Calculated properties

Compound & Symmetry & Case & Functional & Remark & Result \\
\hline
C1 Mo2 N3 Ti2 & P3m1, trigonal & - & DFT-PBE & - & density of states within about 0.2 eV of the Fermi level 0.541 states/eV per atom; spin polarisation near the Fermi level -21.31 %; largest spin moment on one atom 0.463 μB \\
Cu2Nb3S6Te & Amm2 & - & PET-OMAD-S (machine-learned potential) & without LO-TO splitting & highest zone-center phonon frequency 454 cm-1 \\
O6 Sn1 Sr2 Ti1 & P4mm, tetragonal & - & DFT-PBE & - & lowest optical phonon at the zone centre (negative if imaginary) -104.9 cm⁻¹; mean electronic relative permittivity 4.731; long-wavelength refractive index (mean over directions) 2.175; birefringence (extraordinary less ordinary index) -0.049 \\
Hf3 O8 Zr1 & C222, orthorhombic & - & DFT-PBE & - & mean electron effective mass 0.62 m_e \\
In1 O6 Sc3 & Pm, monoclinic & - & rev-vdW-DF2 & doubtful & hole mass (harmonic mean over directions) 1.321 m_e \\
As1 Br2 Pb2 Rb1 & P$\bar{6}$m2, hexagonal & - & DFT-PBE & - & volume 34.7 Å³/atom \\
Ga1 In3 S1 Se3 & P3m1, trigonal & +1.6% biaxial strain in the (0001) plane, other dimensions held & PET-OMAD-S+D3(BJ) (machine-learned potential) & - & lowest optical phonon at the zone centre (negative if imaginary) 19.24 cm⁻¹ \\
elemental magnesium & Im$\bar{3}$m, cubic & - & DFT-PBEsol & - & density of states within about 0.2 eV of the Fermi level 0.423 states/eV per atom; elastic constant C11 36.61 GPa; elastic constant C12 37.61 GPa; elastic constant C44 32.27 GPa \\